First-principles data

Task: estimate the r²SCAN+SOC result for Ru2AuAl3 [Cmmm].
Answer: formation energy per atom -0.72 eV atom⁻¹

Task: estimate the DFT (LDA) result for Cd$_2$HgS$_2$Te [P3m1].
Answer: formation energy per atom -0.43 eV atom⁻¹

Task: estimate the optB88-vdW result for Na$_4$P$_2$Sr [R$\bar{3}$m].
Answer: formation energy per atom -0.61 eV atom⁻¹

Task: estimate the PET-MAD-S 1.6 (machine-learned potential) result for P$_3$Rh$_4$Y [P4/mmm].
Answer: formation energy per atom -1.07 eV atom⁻¹

Q: What does DFT (r2SCAN) give for CoHfPdSi$_2$ [I$\bar{4}$m2]?
A: The formation energy per atom is -0.63 eV atom⁻¹.

Task: estimate the DFT-PBEsol result for NbPSiW [Imm2].
Answer: formation energy per atom -0.61 eV atom⁻¹

Task: estimate the r²SCAN+D3(BJ) result for Br$_5$Cd$_4$Cl$_3$ [Pm].
Answer: formation energy per atom -1.30 eV atom⁻¹

Q: What does r²SCAN+D4 give for BeCs$_2$P$_2$Rb$_2$ [R$\bar{3}$m]?
A: The formation energy per atom is -0.48 eV atom⁻¹.

Task: estimate the mBEEF result for BaLa$_3$Pd [Pm$\bar{3}$m].
Answer: formation energy per atom -0.20 eV atom⁻¹

Task: estimate the DFT-PBEsol result for B5N2As2Sb [R3m].
Answer: formation energy per atom 0.36 eV atom⁻¹

Q: What does optB88-vdW give for N$_3$Nb$_3$PTa [Cm] (remark: doubtful: it includes the strain energy of another functional's geometry)?
A: The formation energy per atom is -1.07 eV atom⁻¹.

Q: What does DFT-PBEsol give for As$_2$Au$_2$CsK$_3$ [Pm]?
A: The formation energy per atom is -0.47 eV atom⁻¹.